DFT results

magnesium fluorozirconate (C2/m) by DFT-HSE06 => theoretical smallest valence-to-conduction band gap at the same k-point 9.152 eV
CsTlO$_{2}$ (R$\bar{3}$m) by DFT-HSE06 => theoretical smallest valence-to-conduction band gap at the same k-point 2.281 eV